{"compound": "Fm-3m PrH2(111) on I-42d CaGeN2(110)", "method": "r²SCAN+rVV10 with HSE06 band edges", "remark": "this method failed a lab check: a barrier's change between two metals on one substrate; 4f levels left out", "barrier height ΦBn [eV]": 2.23, "barrier height ΦBp [eV]": 1.78}
{"compound": "CoSi(110) [P213]/YF3(010) [Pnma]", "method": "r²SCAN+rVV10 with HSE06 band edges", "remark": "this method failed a lab check: a barrier's change between two metals on one substrate", "barrier height ΦBn [eV]": 4.25, "barrier height ΦBp [eV]": 6.06}